Measurements on Mo5Si3 (I4/mcm) find a density of 8.1 g/cm³ (tetragonal). With PBEsol, we obtain for tetragonal pentamolybdenum trisilicide (#140) a D_calc of 8.24 g/cc, a ΔE vs. competing phases of 144 meV/atom and a DOS at EF of 0.84 per eV per atom.